Computed values

(001) monoclinic DyPt3Si2 surface [C2/m, #12] by r²SCAN -> WF 3.3 eV
(11-20) hexagonal Co4SiSb2 surface [P6_3/mmc, #194] by r²SCAN -> WF 4.7 eV
Mo2GaB2 [P4/mbm], (100) surface by r²SCAN -> WF 4.2 eV
(102) triclinic MoAs2S surface [P-1, #2] by r²SCAN -> WF 4.8 eV
(0001) trigonal AgHfTi2Se6 surface [P-31m, #162] by r²SCAN -> WF 4.1 eV
(131) orthorhombic V3Be2Si surface [Cmcm, #63] by r²SCAN -> WF 4.3 eV
(013) orthorhombic ZrMnAl surface [Imma, #74] by r²SCAN -> WF 3.8 eV
(11-3) monoclinic ZrTi8O6 surface [P2/m, #10] by r²SCAN -> WF 3.4 eV
TaIrAs [Pnma], (100) surface by r²SCAN -> WF 4.2 eV
(211) tetragonal Cr2NbO6 surface [P4_2/mnm, #136] by r²SCAN -> WF 5.8 eV
(10-13) hexagonal Sc2GaTe surface [P6_3/mmc, #194] by r²SCAN -> WF 3.8 eV
VNiPt2 [Pmmn], (001) surface, no spin by r²SCAN -> WF 5.2 eV
(011) orthorhombic Ir3Si4 surface [Pnma, #62] by r²SCAN -> WF 4.8 eV
(20-21) hcp silver surface [P6_3/mmc, #194] by r²SCAN -> WF 4.3 eV [experiment: Ag (phase not stated): work function = 4.3 eV (average of many determinations)]
(11-20) hexagonal ErPt2Ga surface [P6_3/mmc, #194] by r²SCAN -> WF 4.1 eV
(01-18) rhombohedral Sc4P3 surface [R-3m, #166] by r²SCAN -> WF 3.7 eV
(113) tetragonal Ru4ZnSi3 surface [P4/mmm, #123] by r²SCAN -> WF 4.7 eV
(10-14) hexagonal K2F surface [P6_3/mmc, #194] by r²SCAN -> WF 2.3 eV
(11-20) hexagonal Hf9W4Se surface [P6_3/mmc, #194] by r²SCAN -> WF 3.3 eV
(110) cubic TcFeAl2 surface [Fm-3m, #225] by r²SCAN -> WF 4.7 eV
(0001) rhombohedral Sc2VRe3 surface [R-3m, #166] by r²SCAN -> WF 2.8 eV
Ti4Fe3Co [R-3m], (02-21) surface by r²SCAN -> WF 3.6 eV
(11-22) hexagonal ordered Mg0.625Hg0.375 surface [P6_3/mcm, #193] by r²SCAN -> WF 3.9 eV
(001) tetragonal TiPt5Si surface [P4/mmm, #123] by LDA -> WF 5.4 eV
(10-11) hexagonal CuAs surface [P6_3/mmc, #194] by r²SCAN -> WF 5.0 eV
(001) orthorhombic HfZr2C3 surface [Immm, #71] by r²SCAN -> WF 4.1 eV
(130) orthorhombic AcSnGe surface [Cmmm, #65] by r²SCAN -> WF 3.8 eV
(11-20) hexagonal SrPd5 surface [P6/mmm, #191] by r²SCAN -> WF 4.0 eV
(10-1) monoclinic Nd5NSe4 surface [C2/m, #12] by r²SCAN -> WF 2.5 eV
Ni6B5 [C2/c], (001) surface, no spin by r²SCAN -> WF 5.4 eV
PdSn4 [P3121], (10-12) surface by r²SCAN -> WF 4.4 eV
(151) orthorhombic V3Ni9Cu2 surface [Cmmm, #65] by r²SCAN -> WF 4.8 eV